Calculated properties

Calculations on a ferroelectric Pca2_1 Hf0.5Zr0.5O2(001) film sandwiched between N-terminated TiN(111) electrodes under short-circuit conditions (8 cation planes thick, ordered alloy, rock-salt TiN strained to fit the film, abrupt single-domain model, polarization counted from cubic fluorite, with 1 O removed for each outermost cation at its top interface, polarized toward the top interface) with TASK on r²SCAN+rVV10 geometries (remark: the same calculation in HSE06 missed its lab check; an electrode reconstructed) yield an electron barrier height for polarization directed away from the interface of 1.72 eV, an EC − EF at the interface that the polarisation points towards of 0.74 eV, a hole Schottky barrier height with polarization pointing away from the interface of 3.57 eV and a hole SBH at the interface on the head side of the polarization vector of 4.55 eV.
With spin-polarized r²SCAN+rVV10 on geometries relaxed without spin, we obtain for tetragonal (P4mm) BaTiO3(001) sandwiched between short-circuited V(001) electrodes (17 cation planes thick, ending in BaO, bcc V strained to fit the film, started as one domain, polarity named as it started) (remark: the same calculation in HSE06 missed its lab check; the electrode is strained by up to 5.9%; the film split into two opposed domains, so its polarization and field are only means; carriers spilled into the film in r2SCAN+rVV10, so barriers and fields reflect a pinned band edge, not the interface; rough, as the potential in the film isn't linear) an electron barrier height for polarization directed away from the interface of -0.43 eV, an EC − EF at the interface that the polarisation points towards of -0.41 eV, a hole Schottky barrier height with polarization pointing away from the interface of 2.59 eV and a hole SBH at the interface on the head side of the polarization vector of 2.57 eV.